First-principles data

crystal & symmetry & case & method & remark & result \\
\hline
Na6OTe2 & P-3m1 & - & SevenNet-l3i5 (machine-learned potential) & - & shear modulus (VRH average) 14.52 GPa; polycrystalline Young's modulus (Hill) 36.36 GPa; elastic modulus C11 46.34 GPa; elastic modulus C12 14.17 GPa; elastic modulus C13 15.68 GPa; elastic modulus C33 36.86 GPa \\
ordered Sr0.5Ca1.5Li & P4mm & - & HSE & - & density of states within about 0.2 eV of the Fermi energy 0.785 states/eV per atom \\
Cu4Sn & I4/m & +0.8% biaxial strain in the (001) plane & r²SCAN & without LO-TO splitting & highest optical phonon frequency at Γ 199 cm^-1 \\
HfSnZrSe5Te & Cm & - & r2SCAN+D3(BJ) & - & E_f -1.1 eV atom⁻¹ \\